1. reaction Ta((CH3)3CN)(N(CH3)2)3* → Ta((CH3)3CN)(N(CH3)2)2* + N(CH3)2* on N-terminated ε-TaN(10-11): harmonic transition-state theory on r2SCAN+rVV10//rev-vdW-DF2 (remark: the same calculation in rev-vdW-DF2 missed its lab check on barriers) log10 of the rate constant of the forward reaction in s⁻¹ at 200 °C 12.7, log10 of the rate constant of the forward reaction in s⁻¹ at 300 °C 12.8, log10 of the rate constant of the forward reaction in s⁻¹ at 400 °C 12.9, 300 °C reverse rate constant per site at unit coverages, log10(k/s⁻¹) -7.4, log10 of the reactive sticking probability at 300 °C 0.0
2. orthorhombic (Pca2_1) Hf0.5Zr0.5O2(001) ferroelectric capacitor with W(110) electrodes at zero bias, 8 cation planes thick, ordered alloy, bcc W strained to fit the film, abrupt single-domain model, polarization counted from cubic fluorite, with Nb in place of all the outermost cations and 1/2 O added for each outermost cation at its top interface, polarized toward the top interface: LDA on r2SCAN+rVV10 geometries (remark: not checked against measurements) out-of-plane electric field E_film (negative if opposed to the polarization P) -0.1 MV/cm
3. wurtzite-structure GaN containing 8.33 at.% strontium and 8.33 at.% titanium relative to total cations, zero stress, one Ga40Sr4Ti4N48 special quasirandom structure (SQS), single-domain: DFT-PBEsol (remark: not checked against measurements) stiffness coefficient C11 276 GPa, stiffness coefficient C12 124 GPa, stiffness coefficient C13 100 GPa, stiffness coefficient C33 291 GPa, stiffness coefficient C44 73 GPa
4. clean TiN(100), C atom (bonded to 3 H and N; one of 6 alike) of intact adsorbed SiH(NMe2)3, surface concentration Γ = 0.86 nm⁻²: PBEsol ΔSCF on r2SCAN+rVV10 geometries (remark: its lab check passed, but had no case like this; the hole is probably overscreened in this small cell) C 1s core-level binding energy (CLBE, Fermi-level reference, aligned to one measured peak) 286.44 eV
5. atomic Cl adsorbed on hydroxylated monoclinic ZrO2(-111), with 2.3 terminal OH, 2.3 bridging OH and 2.3 H2O per nm², at an adsorbate coverage of 0.75 per square nanometre: r2SCAN+rVV10 shortest bond from adsorbate Cl to surface Zr 2.62 angstrom, shortest O-H···Cl hydrogen bond length, from surface H to acceptor Cl 2.32 angstrom
6. single K atom on freestanding 1T-HfSe2 monolayer with one Se vacancy in the top Se layer, at the saddle point for penetration through the sheet: r2SCAN+rVV10 atom height above the monolayer mid-plane 0.16 angstrom, net Bader charge of K 0.72 e, d_min(K–Se) 2.91 angstrom, d_min(K–Hf) 2.92 angstrom, energy penalty for distorting the sheet 3.66 eV
7. CoSi2 (space group Fm-3m), Ru on Co's site: PBEsol + defect scattering theory (remark: not checked against measurements) dilute-limit defect resistivity per at.% 5.72 μΩ cm per at.%
8. (0001)-oriented α-Al2O3 with its surface hydroxylated to 15.3 bridging OH per nm², Al atom (in CH3AlCl; bonded to C and Cl, and to 3 O of the surface) of the adsorbed product of the step O-H* + AlMe2Cl → O-AlMeCl* + CH4, surface concentration Γ = 0.73 nm⁻²: r2SCAN ΔSCF on r2SCAN+rVV10 geometries (remark: its lab check passed, but had no case like this; its calibration, in a metal, may not carry over; the product may have lower forms) aluminum 2p3/2 ionisation energy referred to the adsorbate-free surface's vacuum level after calibration against a single measured line 77.80 eV
9. CaGe (space group Cmcm, orthorhombic), after r2SCAN structural relaxation, unit cell with c < a < b: HSE06 + Boltzmann transport with a constant mean free path (remark: not checked against measurements) transverse orbital magnetoresistance ratio averaged over three axes for field times mean free path of 100 T nm 0.63 %, transverse orbital magnetoresistance ratio averaged over three axes for field times mean free path of 1000 T nm 32 %, longitudinal orbital MR (three-axis average, field × mean free path = 100 T nm) 0.21 %, longitudinal orbital MR (three-axis average, field × mean free path = 1000 T nm) 6.2 %
10. amorphous In-Zn oxide (In:Zn = 1:1), O atom (bonded to 3 In and 1 Zn; 3.15 Å from the defect) at an O vacancy (charge +2; the missing O was bonded to 1 In and 3 Zn; nearest metals Zn at 2.0 Å, Zn at 2.2 Å, Zn at 2.5 Å, In at 2.6 Å and Zn at 3.4 Å): DFT-r2SCAN (remark: such values missed their lab check; a learned potential made the glass) C_Q (e²qQ/h) of ¹⁷O -2.57 MHz, EFG asymmetry parameter η 0.39
11. SiOCH model surface of methylated a-SiO2 (2.8 Si-CH3/nm², 1.4 OH/nm²), reaction O-H* + AlHMe2 → O-AlHMe* + CH4 (AlHMe2 = hydridodimethylaluminium), 1.45 nm² supercell, gas pressure 10 Pa: transition-state theory on HSE06-D3(BJ)//r2SCAN+rVV10 (remark: r2SCAN+rVV10 missed its lab check on sticking probabilities; one patch of a glass that a learned potential made; the slab may have a lower form; with estimated vibrations) lg(r_net / s⁻¹) per site, competing pathways excluded, T = 150 °C 4.5, lg(r_net / s⁻¹) per site, competing pathways excluded, T = 250 °C 4.4, lg(r_net / s⁻¹) per site, competing pathways excluded, T = 350 °C 4.0, lg(r_net / s⁻¹) per site, competing pathways excluded, T = 450 °C 3.5
12. indium gallium zinc oxide (space group P2/m, monoclinic), Sn–N complex (Sn_Ga–N_O), Ga and Zn ordered in rows, charge +1, spin 1/2, on the O site with 2 Ga and 2 Zn at a mean 2.03 Å, about C1 symmetry, nucleus: O with 1 Zn at 1.99 Å and 3 In at 2.16 to 2.17 Å, 2.89 Å from the atom with the most spin: DD-PBE0 on HSE06 geometries ¹⁷O isotropic hyperfine coupling constant -9.57 MHz, axial component of the ¹⁷O hyperfine tensor, (A∥ − A_iso)/2 -5.37 MHz, ¹⁷O NQCC 0.46 MHz, site spin magnetisation (Voronoi-cell integration) 0.029 electrons
13. hydroxylated rutile SnO2(110), with 4.7 terminal OH and 4.7 bridging OH per nm², reaction O-H* + SnI4 → O-SnI3* + HI (first ligand exchange), 1.29 nm² cell: rev-vdW-DF2//r2SCAN+rVV10 (remark: not checked against measurements; other bonds change too; sensitive to the slab's thickness) ΔE_rxn from the separated reactants to the separated products 0.47 eV, E(adsorbed products) − E(separated reactants), before desorption 0.62 eV
14. Ti2AlC (space group P63/mmc), interstitial H, under 1 bar of H2, if no compound forms: DFT-r2SCAN (remark: not checked against measurements) log10 of the equilibrium concentration of dissolved H in atoms per host atom at 800 °C -2.4
15. Janus MoSSe monolayer (Se-Mo-S, S facing up) on a single MoSe2 layer in AbA BcB registry, stacking written from the bottom layer up, anion sites capitalized, lattice mismatch fully accommodated by strain: r2SCAN+rVV10 (remark: not checked against measurements) theoretical band gap E_g 1.3 eV
16. *Si2H6 → *SiH3SiH2 + *H on Mo(110) predosed with chlorine to 5.3 atoms nm⁻², in-plane cell area 1.12 nm²: harmonic transition-state theory on optB88-vdW//rev-vdW-DF2 (remark: the same calculation in rev-vdW-DF2 missed its lab check on clean surfaces' barriers; the layer rearranges into a higher form than its reference, and a lower one may exist; an adsorbate has partly split; an adsorbed state may be short-lived) 300 °C reverse rate constant per site at unit coverages, log10(k/s⁻¹) 13.1